Calculated properties

Calculations on the (10-11) facet of hexagonal Gd2O2S (5.9 Å thick) with DFT (r2SCAN) yield an ionization potential (IP) of 2.2 eV.
Calculations on HfMn5O6 in P-6 with r²SCAN+rVV10 (remark: not the ground state) yield an atomic volume of 12 Å³ per atom.
With r²SCAN+D3(BJ)-ATM, we obtain for the (100) facet of In3NSb2 in I-4m2, tetragonal (4.2 Å thick) an electronic DOS in a window of about ±0.2 eV centered on the Fermi energy of 0.186 states/eV per atom.
Calculations on a (10-10)-oriented slab of Mo2GaC (ca. 8 Å thick, outermost gallium exchanged for tin) with DFT (PBEsol) yield an electronic DOS in a window of about ±0.2 eV centered on the Fermi energy of 0.679 states/eV per atom.
Calculations on CaMg2Hg3O6 in C2/m, monoclinic with DFT (PBEsol) yield a mean nearest-neighbour (NN) distance of magnesium for a coordination number of 6 of 2.126 Å and a mean nearest-neighbour (NN) distance of calcium for a coordination number of 6 of 2.325 Å.
With DFT (r2SCAN), we obtain for the (0001) surface of TaAlSi in P3212 (9.0 Å film) an average distance from each atom to its closest neighbor of 2.614 Å, a film thickness t from the outermost nuclear positions of 6.768 Å and a shortest nearest-neighbor distance of 2.590 Å.
Calculations on NaLi4NBr2 in R-3m, rhombohedral with MACE-MPA-0 (machine-learned potential) yield a lowest zone-center optical phonon frequency (negative if imaginary) of 67.09 cm^-1.
Calculations on Al substituting for S (AlS) in β-GaS in P63/mmc, hexagonal (on 1 of 16 sublattice sites) with hybrid DFT (HSE06) (remark: doubtful: it includes the strain energy of another functional's geometry) yield an energy of substitution of 4.5 eV.